Hf8C5 [R-3m]
functional: DFT (PBE)
remark: doubtful: the average over energy may be far from the value at the Fermi level itself, and can even change the other way
density of states within about 0.4 eV of the Fermi level: 0.400 states/eV per atom

BiSbSe3 [No. 160], two-dimensional (2D) nanosheet, 2 ML
functional: PBE+D3
remark: doubtful
ionization potential: 5.4 eV

In2ScGaAl4O12 [P1]
functional: optB88-vdW
remark: doubtful: it includes the strain energy of another functional's geometry
energy of mixing from InGaAl2O6 and InScAl2O6 in the Cm structure: 11.41 meV/atom

orthorhombic PtSi (010) surface [No. 62], film 5.4 angstroms in thickness
functional: DFT-LDA
remark: doubtful: it includes the strain energy of another functional's geometry
surface energy: 1.9 J/m2

MnCu2 (0001) surface [No. 164], film 18.7 angstroms in thickness
functional: DFT-LDA
remark: doubtful
surface energy: 2.1 J/m2

Ru3Sb (111) surface [No. 221], film 9.0 angstroms in thickness
functional: DFT (r2SCAN)
work function: 4.5 eV

GeCSi6 [R3], As substituting for Ge, 1 in 4
functional: PET-MAD-S 1.6 (machine-learned potential)
substitution energy: 0.1 eV

LaSi2NbO8 [I-4m2]
functional: DFT (PBE)
lattice constant a: 6.957 Å
lattice constant c: 6.027 Å